Computed values

According to DFT-HSE06, the Mg-vacancy pair (MgTi–VO) in rutile TiO₂ in P4₂/mnm (charge -1, spin 1/2, about C1 symmetry, nucleus: Ti with 6 O at 1.92 to 2.00 Å, 3.58 Å from the atom with the most spin, mean of 2 alike) (remark: hardly checked against measurements for such a metal; much of the isotropic part may be the PAW potential's error; the orbital term is left out, and may be large) has a smallest-magnitude principal value of the ⁴⁷Ti hyperfine tensor of -1.79 MHz, a principal titanium-47 hyperfine parameter of intermediate magnitude of -2.06 MHz, a largest-magnitude principal value of the ⁴⁷Ti hyperfine tensor of -3.06 MHz and a core spin-polarisation contribution to the ⁴⁷Ti Fermi contact term of 1.00 MHz.
According to PBEsol ΔSCF on r2SCAN+rVV10 geometries, a Cl atom (in a molecule with no bond to the surface; bonded to W; one of 6 alike) of intact adsorbed WCl6 on non-crystalline SiO₂ carrying 4.1 OH per nm² of surface (adsorption density 0.69 nm⁻²) (remark: its lab check passed, but had no case like this; one small patch, and a learned potential made the glass; the surface is metastable, as it has a lower form; less sure, as electrons probably drifted into a level that the hole pulls down) has a Cl 2p3/2 BE (vs. E_vac of the adsorbate-free surface, one-point calibration to experiment) of 205.21 eV.
At the rev-vdW-DF2 level, HCOO/Rh(100) (in-plane cell area 1.16 nm²) shows an average formation energy ΔE_form per adsorbed species at 8.6 adsorbates/nm², with gaseous H₂O, CH₄ and H₂ as references of 1.55 eV and an average formation energy ΔE_form per adsorbed species at 10.3 adsorbates/nm², with gaseous H₂O, CH₄ and H₂ as references of 1.98 eV.
At the r2SCAN with HSE06 band edges level, Cr on Zr's site in PbZrO3 in Pbam (with the pure elements as reservoirs) (remark: not checked against measurements) shows a midgap formation energy of 4.56 eV and a lowest-formation-energy charge state at midgap of -1 e.
According to HISS + one-dimensional multiphonon theory with HSE06 coupling, Zn on Al's site next to interstitial H in wurtzite AlN in P63mc (net spin 1 μB at charge +1 and 0 μB at charge 0) (remark: other routes probably dominate; such values missed their lab check badly, and real capture can be far faster) has a hole capture cross section by direct multiphonon emission at room temperature for the defect in charge state 0 of 4.5e-17 cm².
At the ωB97X-D3(BJ) level, the protonolysis reaction WCl₅F(g) + HF(g) → WCl₄F₂(g) + HCl(g) shows a length of the reacting W–Cl bond in the first reactant of 2.26 Å, a MBO(W–Cl) for the reacting bond in the first reactant of 1.24, a Hirshfeld charge of W in the first reactant of 0.63 e, a separation between the H and F atoms of the second reactant's reacting bond of 0.93 Å and a Mayer's bond order for the reacting hydrogen-fluorine bond in the second-listed reactant of 0.97.
At the HSE06 on r2SCAN geometries level, a Ga atom (bonded to 4 O; to 5 O without the defect; 2.42 Å from the defect) at an O vacancy (charge 0; the missing O was bonded to 3 Ga; nearest metals Ga at 1.4 Å, Ga at 1.7 Å, Ga at 2.4 Å, Zn at 3.4 Å and Zn at 3.7 Å) in amorphous Ga-Zn-O with Ga:Zn = 1:2 (remark: such values missed their lab check; a learned potential made the glass; includes a lasting rearrangement of the glass) shows a C_Q (e²qQ/h) of ⁷¹Ga of -22.9 MHz.
At the DFT-r2SCAN level, a dangling bond on a Ge atom bound to three Si atoms in the vicinity of the unstrained Si₀.₇₅Ge₀.₂₅(001)–SiO₂ interface (0.5 Å into the Si0.75Ge0.25 from interface 2, total charge 0, reaction: Ge• + HF → Ge-F + H) (remark: one path at one site in one model; not checked against measurements) shows a forward reaction barrier of 1.93 eV, a backward barrier of 0.38 eV and a reaction energy (negative = exothermic) of 1.56 eV.
According to DD-PBE0 on HSE06 geometries, Bi on In's site in bixbyite In2O3 in Ia-3 (charge +1, spin 1/2, on the In site with 6 O at a mean 2.19 Å, about C2 symmetry, nucleus: In with 6 O at 2.12 to 2.26 Å, 3.42 Å from the atom with the most spin, mean of 2 alike) (remark: the sign means little, as η is near 1) has a NQCC of ¹¹⁵In of -83.9 MHz.
According to r2SCAN+rVV10, an isolated In adatom at a close-packed step edge of Pt(100) (remark: this method missed its lab check on barriers; the program warned about an electronic state) has a hop barrier on the terrace at the top of the step of 0.619 eV, a step-edge diffusion barrier (hopping along the step's foot) of 0.420 eV, a barrier for adatom descent by rolling over the step edge, from the upper-edge site of 0.700 eV, an ESB for a descending hop (descent transition state relative to terrace transition state) of 0.204 eV, a downhill exchange barrier at the step, from the upper edge of 0.891 eV and a saddle-point energy for step descent by exchange relative to the terrace-diffusion saddle point of 0.395 eV.
At the optB88-vdW//rev-vdW-DF2 level, the reaction Mo((CH3)3CN)2(N(CH3)2)2* → Mo(CH3C(CH2)(CH3)N)((CH3)3CN)(N(CH3)2)2* + H* on Si-terminated tetragonal MoSi2(112) precovered with 3.6 I per nm² (1.65 nm² cell) (remark: the same calculation in rev-vdW-DF2 missed its lab check on clean surfaces' barriers; the barrier may be too high, as the path starts above the reactants' lowest state) shows an activation barrier relative to the adsorbed reactant of 2.13 eV.
According to B3LYP-D4/C-PCM, the second transition state in the aqueous cleavage of the Sn-O bond of Sn(CH3)(OH)2-OSn(OH)2CH3 (a cluster model of a tin-oxo resist) by HF (3 further explicit waters, etchant at 1 mol/L, a path on which the metal first binds the new group; at this point: Sn-O breaks) has a distance between the central Sn and the leaving O of 2.999 Å and an imaginary-mode frequency νi (magnitude) of 51 cm-1.
At the DFT-PBEsol level, diffusion of the pair of substitutional S and a vacancy on Co sites along the Σ5 (310)[001] symmetric tilt grain boundary in fluorite CoSi2 (remark: not checked against measurements; the defect's lowest form includes an antisite, and might come apart; a path might leave an antisite behind; a lower path may exist) shows an energy barrier to migration along [1-30] of 4.35 eV.
According to DFT-HSE06, the Ga-Ga pair (GaZr–GaZr) in m-ZrO₂ (charge -1, spin 1/2, about C1 symmetry, nucleus: O with 1 Ga at 1.98 Å and 1 Zr at 2.20 Å, with the most spin) (remark: this charge is never the stable one) has a p-projected spin magnetization within the atom's PAW sphere of 0.664 electrons.
According to r2SCAN+rVV10, the reaction Se-Se + H2S → Se-SH + H-Se of one molecule with one Se-Se bond in GeSe₂ in non-crystalline form (at one 2.35 Å bond picked as typical, with the attacked Se bonded to 1 Se and 1 Ge, and the leaving Se to 1 Se and 1 Ge at an angle of 94° to the bond, with the molecule beside it, before it reacts) (remark: a learned potential made the glass) has a Bader charge on the attacked Se atom of -0.22 e, a QTAIM charge of the leaving Se atom of -0.20 e, a Bader effective charge of the S atom originating from the molecule of 0.00 e and a Bader charge q(H) of the transferred atom of -0.01 e.
According to DFT-r2SCAN, a freestanding 0.36-nm-thick (101)-oriented thin film of Ru₂Al₃ intermetallic in I4/mmm (6-layer slab, Al-terminated on both sides, outermost Al–Al interlayer spacing 0.58 Å before relaxation) (remark: partly reconstructed from the ideal cut) has a separation of atomic planes 1 and 2 from the top after relaxation of 0.247 Å, a separation of atomic planes 2 and 3 from the top after relaxation of 1.256 Å and a relaxed interlayer distance between layers 3 and 4 from the top (negative because their order is reversed) of -0.540 Å.
According to one-shot HSE06 on r2SCAN+rVV10 orbitals and geometries, bulk zinc blende (F-43m) ZnO (remark: not checked against measurements) has a total energy minus that of bulk wurtzite (B4, P63mc) of 22.6 meV per cation.
At the rev-vdW-DF2 level, a single Ga adatom on 1L-WSe₂ (remark: the same calculation in r2SCAN+rVV10 missed its lab check on barriers) shows a hopping barrier along the easiest diffusion direction of 0.129 eV.
At the DFT-r2SCAN level, an In atom (bonded to 5 O; 3.90 Å from the defect) at an O vacancy with one H 2.9 Å away (charge -1; as H on metal; the missing O was bonded to 3 In and 1 Zn; the metals nearest to the vacant site are In at 1.9 Å, In at 2.1 Å, Zn at 2.2 Å, In at 2.2 Å and In at 3.6 Å) in amorphous mixed oxide of indium, gallium and zinc in the atomic proportions 4:1:1 (remark: such values missed their lab check, which had only other elements; a learned potential made the glass; it may ionize in a larger cell; metals trap two of the electrons, and in HSE06 such forms are almost never as stable as charge +1) shows a C_Q(¹¹⁵In) of -219 MHz and an electric field gradient asymmetry parameter of 0.62.
At the PBE0-D3(BJ)//ωB97X-D3(BJ) level, the gas-phase protolysis TiCl4 + CH3C(O)OH → Ti(CH3C(O)O)Cl3 + HCl (remark: the same calculation in ωB97M-V missed its lab check on transition metals' reaction enthalpies) shows a ΔH_rxn at 298 K of 9.5 kJ mol⁻¹.
At the r2SCAN+rVV10//rev-vdW-DF2 level, the HCN* → CN* + H* step on an Ir(111) surface pre-dosed with 6.8 CN per nm² (in-plane cell area 1.03 nm²) (remark: the same calculation in rev-vdW-DF2 missed its lab check on clean surfaces' barriers; the barrier may be too high, as the path starts above the reactants' lowest state; the layer rearranges into a higher form than its reference, and a lower one may exist; the search may have missed a lower arrangement of the layer) shows an activation barrier relative to the adsorbed reactant of 2.05 eV, an Ea,app (from the gas-phase reactant) of 0.52 eV and a change in transition-state energy from the clean surface, with both energies relative to the gas of 1.12 eV.
According to B3LYP-D4/C-PCM, the aqueous cleavage of the Zr-O bond of Zr(OH)3-OZr(OH)3 (a cluster model of ZrO2) by OH⁻ (4 further explicit waters, etchant at 1 mol/L, hydrolysis) (remark: this method missed its lab check; the metal has fewer neighbors than in many solids, so may react far more easily than its film; the metal may hold too few waters; ωB97M-V's barriers on metals are below measured ones; forms with a further bridge, which can be much lower, were left out) has a free-energy increase ΔG at 25 °C between the two states identified by ωB97M-V as setting the barrier of 39.9 kJ mol⁻¹.
At the RPBE//r2SCAN+rVV10 level, the reaction HF(g) → HF(surface, split or whole) on initially clean α-Al₂O₃(1-102) surface after adsorption of 4.1 HF molecules per nm² (surface area of 1.22 nm² per cell) (remark: not checked against measurements) shows a mean reaction energy between zero coverage and this coverage of -1.74 eV and an average reaction energy from 1.6 per nm² to this coverage of -1.72 eV.
At the DFT-r2SCAN level, an O atom (bonded to 1 In and 2 Ga; 3.26 Å from the defect) at an O vacancy (charge 0; the missing O was bonded to 3 In and 1 Ga; nearest metals In at 1.7 Å, In at 2.0 Å, In at 2.4 Å, Ga at 2.4 Å and Ga at 3.4 Å) in amorphous In-Ga oxide (In:Ga = 1:1) (remark: not checked against measurements; a learned potential made the glass; with the core hole its sign may differ) shows an initial-state oxygen 1s core-electron binding energy minus its mean value in the film without defects of -0.68 eV and an initial-state O 1s core-level shift (CLS) from the same atom's binding energy in the pristine structure of -0.22 eV.
According to transition-state theory with Eckart tunneling on r2SCAN-D4//ωB97X-D3(BJ), the gas-phase abstraction Ru(C6H6)(chd) + Br → Ru(cyclo[CH2CHCHCHCHCH])(C6H6) + HBr (chd: 1,3-cyclohexadiene) (remark: not checked against measurements; overstated, as the saddle lies below the reactants; the pair may be trapped as a complex) has a common logarithm of the high-pressure limiting rate coefficient in cm³ molecule⁻¹ s⁻¹ at 100 °C of -9.5, a common logarithm of the high-pressure limiting rate coefficient in cm³ molecule⁻¹ s⁻¹ at 200 °C of -9.5, a common logarithm of the high-pressure limiting rate coefficient in cm³ molecule⁻¹ s⁻¹ at 300 °C of -9.5 and a common logarithm of the high-pressure limiting rate coefficient in cm³ molecule⁻¹ s⁻¹ at 400 °C of -9.4.
At the r2SCAN + T-matrix and Boltzmann transport level, Ir on C's site in C in Fd-3m (charge -1, no free-carrier scattering, 1e20 defects/cm³) (remark: this method missed its lab check on dopants that give free carriers) shows a mean phonon-defect scattering rate at 4 THz (force-constant perturbation only) of 2.0 ns⁻¹, a mean phonon-defect scattering rate at 6 THz (force-constant perturbation only) of 14 ns⁻¹, a mean phonon-defect scattering rate at 8 THz (force-constant perturbation only) of 74 ns⁻¹, a mean phonon-defect scattering rate at 12 THz (force-constant perturbation only) of 280 ns⁻¹, a mean phonon-defect scattering rate at 16 THz (force-constant perturbation only) of 180 ns⁻¹ and a mean phonon-defect scattering rate at 24 THz (force-constant perturbation only) of 110 ns⁻¹.
At the DFT-r2SCAN level, substitutionally Si-doped Zn₂SnO₄ (P₄₁₂₂) (6.25% of Zn sites, 1.5×10²¹ cm⁻³) (periodic neutral impurity centers of point group 2, first coordination shell of 4 O, pristine r2SCAN lattice vectors, non-SOC calculation) (remark: not checked against measurements; another form is close in energy, and other methods may prefer it) shows an EF − EC of 1.877 eV.
According to RPBE, interfacial diffusion of Pd at the Ir(111)/α-quartz SiO₂(0001) coincidence interface with O termination (coincidence-site match of 13:4 surface cells, θ = 13.9°, SiO₂ strain -0.4%, -0.4%) (remark: the same calculation in r2SCAN missed its lab check; an idealized interface) has a segregation energy relative to the most stable site in bulk Ir (negative = favourable) of -0.96 eV.
At the HSE06-D3(BJ)//r2SCAN+rVV10 level, a neutral S atom on N's site in clean (11-20)-oriented AlN surface (in-plane supercell area of 1.07 nm²) (remark: its k-points omit Γ, so the gap may be too wide; the reference has a trapped carrier, so it depends on that one's depth) shows a calculated gap of the thin slab with its surface states (with S in the third atomic layer) of 1.26 eV, a highest occupied level of the slab (with S in the third atomic layer, relative to vacuum) of -3.52 eV, a lowest unoccupied level of the slab (with S in the third atomic layer, relative to vacuum) of -2.25 eV, a calculated gap of the thin slab with its surface states (with S in the fourth atomic layer) of 1.23 eV, a highest occupied level of the slab (with S in the fourth atomic layer, relative to vacuum) of -3.50 eV and a lowest unoccupied level of the slab (with S in the fourth atomic layer, relative to vacuum) of -2.27 eV.
At the DFT-HSE06 level, an O vacancy near the (1-100)-oriented 4H-SiC/SiO₂ interface (4.4 Å from interface 1 in a-SiO₂, coordinated by 2 Si) (remark: one site in one model; a metastable level; this method missed its lab check) shows an E_opt(+2 → +1) above EV of 4H-SiC of 3.21 eV, a Franck-Condon shift in the final state of the +2 → +1 charge transition of 2.02 eV, an E_opt(+1 → +2) above EV of 4H-SiC of -0.03 eV, a Franck-Condon shift in the final state of the +1 → +2 charge transition of 1.22 eV and a 1D configuration coordinate offset ΔQ, charge states +2/+1 of 2.7 amu^½ Å.
At the DFT-r2SCAN level, P_As at the perfect screw dislocation in GaAs (gallium arsenide) in F-43m (Burgers vector 1/2⟨110⟩, line along ⟨110⟩, core structure: glide set, reconstructed with a double period, one defect per 16.0 Å of line) shows a shortest interatomic distance to P at the core in charge state 0 of 2.34 Å, a net atomic charge of P at the dislocation core from Löwdin population analysis, charge state 0 of -0.08 e, a distance from the dislocation core center to the most stable site, q = 0 of 4.1 Å and a percentage excess in Voronoi volume, in the pristine core, at its preferred site in charge state 0 of -3.6 %.
At the ωB97M-V/C-PCM//B3LYP-D4 level, the aqueous oxidation of the Ge-Ge bond of Ge(GeH3)3-GeH3 (a cluster model of germanium) by H2O2 (3 further explicit waters, etchant at 1 mol/L, one-step oxidation) (remark: this method missed its lab check; the change with temperature is unreliable; ωB97M-V's barriers for Ge and SiGe are far above those from measured etch rates) shows a log10 of the per-bond transition state theory rate in s⁻¹ at 80 °C in 1 M etchant of -15.3.